Calculated properties

V_Si near the nitrided SiO2/4H-SiC interface on the polar faces, 3.2 Å into the 4H-SiC from interface 1, the Si face, (0001), of 4H-SiC against nitrided SiO2, at a site bonded to 4 C by HSE06 (remark: one site in one model; the defect moves or rebonds away from this site; its rebonding leaves an atom further out short of a bond; this method missed its lab check) => vertical level above valence band of 4H-SiC (charge +2 to +1) 1.41 eV, relaxation energy after the vertical transition (charge +2 to +1) 0.40 eV, vertical level above valence band of 4H-SiC (charge +1 to +2) 0.58 eV, relaxation energy after the vertical transition (charge +1 to +2) 0.43 eV, mass-weighted displacement ΔQ between the charge states (+2/+1) 0.9 amu^½ Å